* W replacing Ru at the Σ7 (321) symmetric tilt boundary about [-111] in CsCl-type RuAl, Ru substitutional site, 1.2 Å off the boundary plane, 1 solute/1.00 nm²: r2SCAN (remark: not checked against measurements) energy of the segregated solute minus that of the solute on a substitutional site in bulk RuAl -0.48 eV